Calculated properties

At the r²SCAN on r²SCAN+rVV10 geometries level, intact adsorbed pyridine on surface of dried amorphous SiO<sub>2</sub>, with exposed Si atoms under strain and 1.4 free OH per square nanometre (coverage 0.69 per nm²) (remark: one small patch, and a learned potential made the glass; the surface is metastable, as it has a lower form) shows an adsorbate-induced VL shift vs. the surface before adsorption of -1.41 eV. At the r²SCAN on r²SCAN+rVV10 geometries level, intact adsorbed MeOH on surface-fluorinated monoclinic HfO<sub>2</sub>(001) bearing 7.6 bridging fluorine atoms per square nanometer (coverage 0.95 per nm²) (remark: one of several forms of this termination; the surface is metastable, as it has a lower form) shows an adsorbate-induced VL shift vs. the surface before adsorption of -0.64 eV. At the r²SCAN on r²SCAN+rVV10 geometries level, intact adsorbed TaCl5 on bare (100)-oriented silicon surface with asymmetric dimers in a primitive (2×2) pattern (coverage 0.85 per nm²) (remark: partly dissociated, with a bond stretched by over 18%; at best metastable, as a reacted form is lower) shows an adsorbate-induced VL shift vs. the surface before adsorption of -0.22 eV. According to r²SCAN on r²SCAN+rVV10 geometries, intact adsorbed AlBr3 on hydroxylated α-Al<sub>2</sub>O<sub>3</sub>(0001) slab carrying 15.3 bridging OH groups per square nanometer of surface (coverage 0.73 per nm²) has an adsorbate-induced VL shift vs. the surface before adsorption of 2.12 eV.